First-principles data

| Formula | Space group | Case | Theory | Remark | Result | expt. |
|---|---|---|---|---|---|---|
| orthorhombic O6 Pb2 Sb1 V1 | Pmm2, no. 25 | +0.5% uniaxial strain parallel to [010] | PBEsol | - | density of states within about 0.2 eV of the Fermi energy 0.306 states/eV per atom; spin polarisation near the Fermi level 81.17 %; maximum spin magnetic moment on a single atom 1.135 μB; energy relative to the unstrained structure 0.150 meV atom⁻¹; uniaxial stress (tension positive) 0.810 GPa | - |
| GaSiN2 | P63/mmc | - | PBEsol | - | density of states within about 0.2 eV of the Fermi energy 0.414 states/eV per atom | - |
| tetragonal Co1 Ge2 Si2 W1 | P4/mmm, no. 123 | with the lattice vectors of WMoGe2Si2 | r2SCAN | - | density of states within about 0.2 eV of the Fermi energy 0.313 states/eV per atom | - |
| WZrSe3Te | P3m1 | - | rev-vdW-DF2 | - | density of states within about 0.2 eV of the Fermi energy 0.352 states/eV per atom | - |
| hexagonal C1 Na6 Se1 | P-6m2, no. 187 | - | PBE | - | density of states within about 0.2 eV of the Fermi energy 0.214 states/eV per atom | - |
| tetragonal Nb2 Ru2 Ta1 W1 | P4mm, no. 99 | (110) biaxial strain, ε = +1.5% | r2SCAN | - | density of states within about 0.2 eV of the Fermi energy 0.837 states/eV per atom; energy relative to the unstrained structure 7.655 meV atom⁻¹; average in-plane stress (σ_xx + σ_yy)/2 (tensile > 0) 5.148 GPa | - |
| Lu2AgGa | P4/mmm | at 6 GPa | PBEsol | - | density of states within about 0.2 eV of the Fermi energy 0.512 states/eV per atom | - |
| tetragonal C1 Mo1 N1 Zr1 | P4/mmm, no. 123 | - | PBE | - | density of states within about 0.2 eV of the Fermi energy 0.465 states/eV per atom; average band velocity magnitude at E_F 5.925 10⁵ m/s | - |
| hexagonal Al1 In1 O2 Ti4 | P-6m2, no. 187 | - | LDA | - | density of states within about 0.2 eV of the Fermi energy 0.665 states/eV per atom | - |
| CsCl-type CoFe | - | -1% uniaxial strain parallel to [110] | RPBE | - | density of states within about 0.2 eV of the Fermi energy 0.602 states/eV per atom; average band velocity magnitude at E_F 3.893 10⁵ m/s; spin polarisation near the Fermi level -50.30 %; maximum spin magnetic moment on a single atom 2.883 μB; energy relative to the unstrained structure 0.622 meV atom⁻¹; uniaxial stress (tension positive) -2.107 GPa | unstrained CoFe (Pm-3m): ordered moment = 2.8 μB (for Fe, ordered alloy, approximate, neutron diffraction and magnetization) |
| cubic perovskite BaMoO3 | Pm-3m, no. 221 | (110) biaxial strain, ε = +1% | TPSS | doubtful: the k-mesh, or the interpolation on it, may be too coarse | density of states within about 0.2 eV of the Fermi energy 0.379 states/eV per atom | - |
| hexagonal strontium digallide | P6/mmm, no. 191 | -4.5% uniaxial strain parallel to [1-100] | PBEsol | - | density of states within about 0.2 eV of the Fermi energy 0.426 states/eV per atom; average band velocity magnitude at E_F 5.806 10⁵ m/s; uniaxial stress (tension positive) -5.551 GPa | - |
| Ni | Fm-3m | - | r2SCAN | - | density of states within about 0.2 eV of the Fermi energy 1.272 states/eV per atom; average band velocity magnitude at E_F 3.453 10⁵ m/s; spin polarisation near the Fermi level -77.54 %; modulus of rigidity (Hill average) 107.6 GPa; Hill Young's modulus E_H 277.5 GPa; elastic modulus C11 310.6 GPa | shear modulus = 76 GPa (fcc), Young's modulus = 210 GPa (approximate), C11 = 250 GPa (rounded values) |
| inverse Heusler Mn2CoGe | F-43m | - | PBEsol | doubtful | density of states within about 0.2 eV of the Fermi energy 0.837 states/eV per atom; average band velocity magnitude at E_F 1.237 10⁵ m/s; spin polarisation near the Fermi level 97.01 %; maximum spin magnetic moment on a single atom 2.651 μB | - |
| VNiSi | F-43m | - | LDA | doubtful | density of states within about 0.2 eV of the Fermi energy 1.392 states/eV per atom | - |
| orthorhombic Co7 Fe1 | Cmm2, no. 35 | - | PBE | - | density of states within about 0.2 eV of the Fermi energy 0.866 states/eV per atom; spin polarisation near the Fermi level -66.20 %; maximum spin magnetic moment on a single atom 2.589 μB | - |
| rhombohedral In4 N1 P2 Sb1 | R3m, no. 160 | (0001) biaxial strain, ε = -0.5% | WC | - | density of states within about 0.2 eV of the Fermi energy 0.128 states/eV per atom; energy relative to the unstrained structure 0.441 meV atom⁻¹; average in-plane stress (σ_xx + σ_yy)/2 (tensile > 0) -0.570 GPa | - |
| Ge2Au2Te5 | P-3m1 | - | LAK | doubtful | density of states within about 0.2 eV of the Fermi energy 0.381 states/eV per atom | - |
| rhombohedral Cd1 Cr1 Se1 Te1 | R3m, no. 160 | - | PBEsol | - | density of states within about 0.2 eV of the Fermi energy 0.501 states/eV per atom; average band velocity magnitude at E_F 3.068 10⁵ m/s; spin polarisation near the Fermi level 100 %; maximum spin magnetic moment on a single atom 3.629 μB | - |
| Nb1 S3 Se3 W2 | - | 2D sheet | PBE | - | density of states within about 0.2 eV of the Fermi energy 0.439 states/eV per atom | - |
| hexagonal Al4 As1 P1 S3 | P-6m2, no. 187 | - | r2SCAN | - | density of states within about 0.2 eV of the Fermi energy 0.107 states/eV per atom | - |
| tetragonal Ni1 O3 Sc1 | P4mm, no. 99 | at 4.5 gigapascals | PBE+D2 | - | density of states within about 0.2 eV of the Fermi energy 0.275 states/eV per atom | - |
| Ga2 S1 Te2 | - | 2D sheet, with the lattice vectors of Sb2STe2 | PBE | - | density of states within about 0.2 eV of the Fermi energy 0.556 states/eV per atom | - |
| orthorhombic Au1 I1 Te2 | Pmma, no. 51 | (001) biaxial strain, ε_∥ = +2.4%, ε_⊥ = 0 | PBEsol | doubtful | density of states within about 0.2 eV of the Fermi energy 0.125 states/eV per atom | - |